DFT results

[GGA-PBEsol] AlGaS3 (space group Cc): shear modulus (Hill average) = 18.48 GPa, Young's modulus (Hill average) = 46.14 GPa, highest zone-centre vibration of the computed cell = 505.1 cm⁻¹, energy of mixing from Ga2S3 and Al2S3 in the I41md structure = 2.409 meV/atom, Poisson's ratio (Hill average) = 0.248, longitudinal speed of sound in a polycrystal = 4.541 km/s
[GGA-PBEsol] AuBr7Cs2 (space group I4/mmm): shear modulus (Hill average) = 5.54 GPa, Young's modulus (Hill average) = 14.66 GPa, elastic constant C11 = 22.66 GPa, elastic constant C12 = 19.83 GPa, elastic constant C13 = 1.10 GPa
[GGA-PBEsol] BiLaO6PbSn (space group R3): shear modulus (Hill average) = 27.29 GPa, Young's modulus (Hill average) = 73.58 GPa, elastic constant C11 = 185.9 GPa, elastic constant C12 = 127.8 GPa, elastic constant C13 = 59.63 GPa, elastic constant C33 = 59.05 GPa
[PET-OMat-S (machine-learned potential)] Ga3Mg2Pd (space group P6_3/mmc): shear modulus (Hill average) = 16.75 GPa, Young's modulus (Hill average) = 46.54 GPa, elastic constant C11 = 82.87 GPa, elastic constant C12 = 62.33 GPa, elastic constant C13 = 54.24 GPa, elastic constant C33 = 130.8 GPa
[PET-OMat-S (machine-learned potential)] Au2Co2Cu4Ru (space group Immm): shear modulus (Hill average) = 51.32 GPa, Young's modulus (Hill average) = 138.6 GPa, highest zone-centre vibration of the computed cell = 217.0 cm⁻¹, Poisson's ratio (Hill average) = 0.351, longitudinal speed of sound in a polycrystal = 4.319 km/s, transverse speed of sound in a polycrystal = 2.072 km/s
[GGA-PBEsol] CaP4 (space group P2_1/c): shear modulus (Hill average) = 22.19 GPa, Young's modulus (Hill average) = 58.15 GPa, Poisson's ratio (Hill average) = 0.310, longitudinal speed of sound in a polycrystal = 5.784 km/s, transverse speed of sound in a polycrystal = 3.033 km/s
[PET-OMat-S (machine-learned potential)] GaMg4Sn5 (space group P4/mmm): shear modulus (Hill average) = 10.33 GPa, Young's modulus (Hill average) = 28.81 GPa, elastic constant C11 = 72.75 GPa, elastic constant C12 = 26.91 GPa, elastic constant C13 = 36.09 GPa, elastic constant C33 = 64.18 GPa
[vdW-DF-C09] CuO2Zn (space group P4/mmm) (remark: doubtful: the differences between the cells may be largely numerical noise or rounding): shear modulus (Hill average) = 74.63 GPa, Young's modulus (Hill average) = 200.2 GPa
[PET-OMat-S (machine-learned potential)] ordered Ba0.5Sr0.5CaCuN (space group Amm2): shear modulus (Hill average) = 25.27 GPa, Young's modulus (Hill average) = 63.17 GPa, highest zone-centre vibration of the computed cell = 396.9 cm⁻¹, energy of mixing from SrCaCuN and BaCaCuN in the Cmcm structure = 1.726 meV/atom, Poisson's ratio (Hill average) = 0.250, longitudinal speed of sound in a polycrystal = 4.260 km/s
[SevenNet-0 (machine-learned potential)] ordered Mg0.5Zn0.5S (space group Cm): shear modulus (Hill average) = 25.25 GPa, Young's modulus (Hill average) = 66.71 GPa, Poisson's ratio (Hill average) = 0.321, longitudinal speed of sound in a polycrystal = 5.699 km/s, transverse speed of sound in a polycrystal = 2.926 km/s, elastic Debye temperature = 350.1 K
[PET-OMat-S (machine-learned potential)] GaN2PZr4 (space group P-6m2): shear modulus (Hill average) = 88.73 GPa, Young's modulus (Hill average) = 220.9 GPa, elastic constant C11 = 242.0 GPa, elastic constant C12 = 80.79 GPa, elastic constant C13 = 101.3 GPa, elastic constant C33 = 247.9 GPa
[PET-OMat-S (machine-learned potential)] Ga2NiSc (space group Cmcm): shear modulus (Hill average) = 55.69 GPa, Young's modulus (Hill average) = 141.7 GPa, Poisson's ratio (Hill average) = 0.272, longitudinal speed of sound in a polycrystal = 5.266 km/s, transverse speed of sound in a polycrystal = 2.947 km/s, elastic Debye temperature = 389.7 K
[PET-OMat-S (machine-learned potential)] CrRbSe2 (space group R3m): shear modulus (Hill average) = 25.12 GPa, Young's modulus (Hill average) = 62.94 GPa, Poisson's ratio (Hill average) = 0.253, longitudinal speed of sound in a polycrystal = 3.961 km/s, transverse speed of sound in a polycrystal = 2.278 km/s, elastic Debye temperature = 256.5 K
[GGA-PBEsol] Pb3Sn2STe4 (space group R3m): shear modulus (Hill average) = 27.87 GPa, Young's modulus (Hill average) = 69.97 GPa, elastic constant C11 = 82.65 GPa, elastic constant C12 = 24.90 GPa, elastic constant C13 = 36.60 GPa
[PET-MAD-S 1.6 (machine-learned potential)] RbSSnTe2 (space group P-1): shear modulus (Hill average) = 5.49 GPa, Young's modulus (Hill average) = 14.34 GPa, Poisson's ratio (Hill average) = 0.307, longitudinal speed of sound in a polycrystal = 2.123 km/s, transverse speed of sound in a polycrystal = 1.120 km/s, elastic Debye temperature = 111.5 K
[GGA-PBEsol] O6Ra2SbSc (space group Fm-3m): shear modulus (Hill average) = 93.73 GPa, Young's modulus (Hill average) = 232.1 GPa, elastic constant C11 = 260.5 GPa, elastic constant C12 = 91.60 GPa, elastic constant C44 = 100.5 GPa, Poisson's ratio (Hill average) = 0.238
[PET-OMat-S (machine-learned potential)] Fe2CrMn (space group Immm): shear modulus (Hill average) = 73.50 GPa, Young's modulus (Hill average) = 189.8 GPa, elastic constant C11 = 278.6 GPa, elastic constant C12 = 52.24 GPa, elastic constant C13 = 125.4 GPa, elastic constant C33 = 202.6 GPa
[MACE-MPA-0 (machine-learned potential)] SrY2Ni4Ga2 (space group C2/m): shear modulus (Hill average) = 33.05 GPa, Young's modulus (Hill average) = 86.62 GPa, Poisson's ratio (Hill average) = 0.310, longitudinal speed of sound in a polycrystal = 4.395 km/s, transverse speed of sound in a polycrystal = 2.305 km/s, elastic Debye temperature = 287.8 K
[PET-OMat-S (machine-learned potential)] CaEuFe4Si4 (space group Cmmm): shear modulus (Hill average) = 60.20 GPa, Young's modulus (Hill average) = 148.5 GPa, highest zone-centre vibration of the computed cell = 399.1 cm⁻¹, energy of mixing from CaFe2Si2 and EuFe2Si2 in the I4/mmm structure = 0.611 meV/atom, Poisson's ratio (Hill average) = 0.233, longitudinal speed of sound in a polycrystal = 5.553 km/s
[MACE-MPA-0 (machine-learned potential)] CsHSe (space group P21/m): shear modulus (Hill average) = 5.59 GPa, Young's modulus (Hill average) = 14.56 GPa, Poisson's ratio (Hill average) = 0.302, longitudinal speed of sound in a polycrystal = 2.348 km/s, transverse speed of sound in a polycrystal = 1.249 km/s, elastic Debye temperature = 129.7 K
[PET-OMat-S+D3(BJ) (machine-learned potential)] In2Al2GaAs4Sb (space group Imm2): shear modulus (Hill average) = 30.92 GPa, Young's modulus (Hill average) = 79.08 GPa, highest zone-centre vibration of the computed cell = 355.3 cm⁻¹, energy of mixing from In2Ga3As4Sb and In2Al3As4Sb in the Imm2 structure = -5.23 meV/atom, Poisson's ratio (Hill average) = 0.279, Vickers hardness (empirical estimate) = 4.669 GPa
[MACE-MPA-0 (machine-learned potential)] ordered Hf0.5Zr0.5Ir2Zn (space group I-4m2): shear modulus (Hill average) = 62.86 GPa, Young's modulus (Hill average) = 171.3 GPa, elastic constant C11 = 304.2 GPa, elastic constant C12 = 136.4 GPa, elastic constant C13 = 195.3 GPa, elastic constant C33 = 217.3 GPa
[PET-MAD-S 1.6+D3(BJ) (machine-learned potential)] ordered Mg0.25Cd0.75S0.5Te0.5 (space group Cm): shear modulus (Hill average) = 14.21 GPa, Young's modulus (Hill average) = 38.83 GPa, Poisson's ratio (Hill average) = 0.366, longitudinal speed of sound in a polycrystal = 3.693 km/s, transverse speed of sound in a polycrystal = 1.698 km/s, elastic Debye temperature = 186.1 K
[MACE-MPA-0 (machine-learned potential)] Ag2GaAlO4 (space group I-4) (remark: doubtful: the cell is unstable against strain in DFT): shear modulus (Hill average) = 17.10 GPa, Young's modulus (Hill average) = 48.39 GPa, elastic constant C11 = 116.7 GPa, elastic constant C12 = 100.3 GPa, elastic constant C13 = 80.29 GPa, elastic constant C33 = 103.7 GPa